{"formula": "Al2ScN3", "sg": "No. 156", "case": "on the lattice of Al2GaN3", "xc": "PBEsol", "mean distance to the nearest neighbour [Å]": 1.878, "mean distance from the Sc site to its 4 nearest neighbours [Å]": 1.990}
{"formula": "MgCd2SnS4", "sg": "No. 156", "xc": "PBE", "calculated band gap [eV]": 1.16}
{"formula": "BaSrZr2O6", "sg": "No. 225", "xc": "MACE-MPA-0 (machine-learned potential)", "energy of formation [eV/atom]": -3.36}
{"formula": "CoCdZn4O6", "sg": "R3", "xc": "CHGNet 0.3.0 (machine-learned potential)", "bulk modulus [GPa]": 106}
{"formula": "PtNi3Si4", "sg": "P4mm", "xc": "PBE", "density of states within about 0.2 eV of the Fermi level [states/eV per atom]": 0.301}
{"formula": "TiWAl2", "sg": "No. 156", "xc": "PBE", "density [g/cm³]": 7.300, "mean distance to the nearest neighbour [Å]": 2.788, "lattice constant a [Å]": 2.868, "lattice constant c [Å]": 27.36, "mean distance from the W site to its 12 nearest neighbours [Å]": 2.841}
{"formula": "NaGeI3", "sg": "Pm-3m", "xc": "TPSS", "hole mass (harmonic mean over directions) [m_e]": 0.044}
{"formula": "Pt2Te3", "sg": "No. 166", "case": "+3.6% uniaxial strain along [0001], other dimensions held", "xc": "PBE", "density of states within about 0.2 eV of the Fermi level [states/eV per atom]": 0.280}
{"formula": "Ce2NiSi3", "sg": "No. 187", "case": "+1.5% uniaxial strain along [11-20]", "xc": "PBEsol", "remark": "doubtful", "density of states within about 0.2 eV of the Fermi level [states/eV per atom]": 1.031}
{"formula": "BeZnS2", "sg": "No. 160", "case": "+1% biaxial strain in the (0001) plane", "xc": "PBEsol", "hole mass (harmonic mean over directions) [m_e]": 0.472, "energy relative to the unstrained cell [meV/atom]": 1.812, "mean in-plane stress, positive in tension [GPa]": 1.719}
{"formula": "PtCu4", "sg": "No. 71", "xc": "MACE-MPA-0 (machine-learned potential)", "volume [Å³/atom]": 12.8}
{"formula": "perovskite lutetium chromite", "case": "at 9 GPa", "xc": "PBE0", "remark": "not the ground state", "largest spin moment on one atom [μB]": 2.382, "observed": "LuCrO3 (orthorhombic perovskite, Pnma) at ambient pressure: ordered moment = 2.5 μB (for Cr, neutron diffraction)"}
{"formula": "silicon disulfide", "sg": "No. 137", "xc": "PBE+D3(BJ)", "energy of formation [eV/atom]": -0.70, "observed": "SiS2 (Ibam): formation enthalpy = -250.6 kJ/mol (298 K)"}
{"formula": "In3Ga2P5", "sg": "I-4m2", "case": "+2.4% uniaxial strain along [100]", "xc": "LAK", "calculated smallest direct gap [eV]": 1.469}
{"formula": "SnReS2Se2", "sg": "No. 156", "xc": "PBE", "density of states within about 0.4 eV of the Fermi level [states/eV per atom]": 0.475}
{"formula": "PbZnTe2", "case": "ultrathin sheet, +1% biaxial strain in its plane", "xc": "revPBE+D3(BJ)", "energy relative to the unstrained cell [meV/atom]": 1.470, "mean in-plane stress, positive in tension [N/m]": 0.583}
{"formula": "CdNi2O4", "sg": "No. 227", "xc": "PBEsol", "remark": "doubtful: the average over energy may be far from the value at the Fermi level itself, and can even change the other way", "density of states within about 0.4 eV of the Fermi level [states/eV per atom]": 0.531, "spin polarisation near the Fermi level [%]": 72.14}
{"formula": "In2GaAlS6", "sg": "No. 187", "case": "at 1 GPa", "xc": "PBEsol", "change in volume [%]": -1.170}
{"formula": "CuSnP2", "sg": "No. 122", "xc": "PBE", "density of states within about 0.2 eV of the Fermi level [states/eV per atom]": 0.527}
{"formula": "InGaO3", "sg": "No. 161", "xc": "PBEsol", "lattice constant a [Å]": 5.261, "lattice constant c [Å]": 13.80, "density [g/cm³]": 7.003, "mean distance to the nearest neighbour [Å]": 1.978}
{"formula": "Na2YAuCl6", "sg": "No. 225", "xc": "optB88-vdW", "volume [Å³/atom]": 29.6}
{"formula": "TaMo2N3", "sg": "No. 164", "case": "at 9 GPa", "xc": "SCAN", "density of states within about 0.2 eV of the Fermi level [states/eV per atom]": 0.534}
{"formula": "1T-MnTe2", "sg": "P-3m1", "xc": "LDA (VWN)", "remark": "doubtful: it includes the strain energy of another functional's geometry", "energy relative to the Pa-3 structure [meV/atom]": -87.38}
{"formula": "Ge7Si5", "sg": "C2", "xc": "PET-MAD-S 1.6 (machine-learned potential)", "energy of formation [eV/atom]": 0.00}
{"formula": "Cu2InAlO4", "sg": "P-3m1", "xc": "r2SCAN", "energy of formation [eV/atom]": -1.70}
{"formula": "BaAl4", "sg": "No. 139", "case": "+0.75% uniaxial strain along [001]", "xc": "r2SCAN", "lattice constant a [Å]": 4.550, "lattice constant c [Å]": 11.42, "density [g/cm³]": 3.446, "mean distance to the nearest neighbour [Å]": 2.875, "shortest distance from Ba to its first shell of neighbours [Å]": 3.494, "longest distance from Ba to its first shell of neighbours [Å]": 3.650, "observed": "unstrained BaAl4 (tetragonal, I4/mmm): a = 4.53 Å; unstrained BaAl4 (I4/mmm): density = 3.54 g/cm³ (X-ray density)"}
{"formula": "L12 Pt3Al", "case": "+1.6% biaxial strain in the (001) plane", "xc": "PBEsol", "calculated band gap [eV]": 0.00}
{"formula": "strontium digallide", "sg": "No. 191", "case": "-4.5% uniaxial strain along [1-100]", "xc": "optB88-vdW", "volume [Å³/atom]": 25.6}
{"formula": "NbZrO4", "sg": "No. 123", "case": "+2.4% uniaxial strain along [110]", "xc": "PBE", "density of states within about 0.2 eV of the Fermi level [states/eV per atom]": 0.756, "energy relative to the unstrained cell [meV/atom]": 8.231, "uniaxial stress, positive in tension [GPa]": 10.10}
{"formula": "Ca2ScVO6", "sg": "I4/m", "case": "+1% biaxial strain in the (001) plane", "xc": "r2SCAN+rVV10", "volume [Å³/atom]": 11.5}
{"formula": "CoNiTe2", "sg": "No. 164", "case": "at 20 GPa", "xc": "CHGNet 0.3.0 (machine-learned potential)", "lowest optical phonon at the zone centre (negative if imaginary) [cm⁻¹]": 76.22}
{"formula": "CuAlSSe", "sg": "No. 160", "case": "-1.5% biaxial strain in the (11-20) plane", "xc": "PBEsol+D3(BJ)", "volume [Å³/atom]": 18.9}